ωB97M(2)//PBE0-D3(BJ) predicts that the gas-phase reaction Ni(EtCp)2 → Ni(cyclo[C(CH2)CHCHCHCH])(EtCp) + CH3 (remark: not checked against measurements) has a ΔH$_{rxn}$ at 298 K of 268.7 kJ/mol.